Computed values

zinc-blende GaP (F-43m), Cd on Ga's site next to Si on Ga's site, charge 0 by DFT (r2SCAN) -> Q_P (Bader, single atom at r = 4.2 Å from the defect centre) -0.80 e, ⟨q_Bader⟩ over 4 Ga atoms at 5.1 Å from the defect centre 0.80 e, Q_Ga (Bader, single atom at r = 5.8 Å from the defect centre) 0.80 e